Simulation summary

rhombohedral LaFeO$_{3}$ (+2.4% (0001) biaxial strain) was studied in HSE06, where its max. atomic spin moment m$_{s}$ equals 4.203 μB. As measured, unstrained LaFeO3 (Pnma) has an ordered moment of 4.6 μB (for Fe).

Within WC, SrCa$_{2}$Mg$_{6}$N$_{6}$ (P$\bar{3}$1m) is found to have a computed band-gap energy of 2.00 eV.

Rh2O3(II)-type In$_{2}$O$_{3}$ ([010] axis strained uniaxially by +1.5%) was studied in r2SCAN, where its strain energy E$_{s}$ equals 1.855 meV per atom and its uniaxial normal stress (compression negative) equals 3.238 GPa.

BaLa2SnO6 (R3) (-3% uniaxial strain along [0001]) was studied in RS-DDH, where its computed direct gap E$_{g}$,dir equals 5.821 eV.

Cu2Sc2STe3 (C2) (+1% biaxial strain in the (100) plane) was studied in HSE06, where its computed direct gap E$_{g}$,dir equals 1.133 eV, its strain energy E$_{s}$ equals 1.305 meV per atom and its average in-plane normal stress (+ tensile, − compressive) equals 0.869 GPa.

Within rVV10, InSbCl$_{6}$ (P312) is found to have a lowest Γ-point phonon frequency excluding acoustic modes (imaginary reported as negative) of 30.01 cm⁻¹.

Y$_{2}$Co$_{2}$RhSn (C2/m) (cell parameters taken from Y$_{2}$Co$_{2}$RhGe) was studied in PBEsol+SOC, where its average DOS within approximately ±0.2 eV of the Fermi level equals 0.839 states/eV per atom.

Mg$_{2}$SiO$_{4}$ (Cmc2$_{1}$) (under 20 GPa) was studied in HSE06, where its computed band-gap energy equals 7.81 eV. Experiment gives Mg2SiO4 (forsterite, Pnma) at ambient pressure a band gap of 8.7 eV (300 K, normal-incidence specular reflectance).

Within HSE06, SrHgSi (P6$_{3}$/mmc) (remark: without LO-TO splitting) is found to have a maximum zone-center phonon frequency (no LO-TO splitting) of 261 cm⁻¹.

Zn$_{2}$SnSiN$_{4}$ (I$\bar{4}$) (+1% (001) biaxial strain) was studied in MACE-MPA-0 (machine-learned potential), where its strain energy E$_{s}$ equals 1.391 meV per atom and its average in-plane normal stress (+ tensile, − compressive) equals 1.795 GPa.

Within LDA, Ta2Hf2GeSi (P4mm) is found to have a computed band-gap energy of 0.00 eV.

Within r2SCAN, InAlO3 (P21/m) is found to have a lowest Γ-point phonon frequency excluding acoustic modes (imaginary reported as negative) of 85.50 cm⁻¹.

Within r2SCAN, Ti$_{4}$PtLi (P4/mmm) (-1.6% (110) biaxial strain) (remark: without LO-TO splitting) is found to have a maximum zone-center phonon frequency (no LO-TO splitting) of 407 cm⁻¹.

Within PBEsol, Ge5Si3 (P-4m2) (remark: without LO-TO splitting) is found to have a maximum zone-center phonon frequency (no LO-TO splitting) of 464 cm⁻¹.

Within r²SCAN-L, Sc$_{4}$MgAg (P4/mmm) is found to have an average DOS within approximately ±0.2 eV of the Fermi level of 1.762 states/eV per atom.

CrFeSe$_{2}$ (P$\bar{4}$m2) was studied in HSE06 (remark: not the ground state), where its average DOS within approximately ±0.2 eV of the Fermi level equals 0.294 states/eV per atom, its spin polarization near the Fermi level equals -0.95 % and its max. atomic spin moment m$_{s}$ equals 3.110 μB.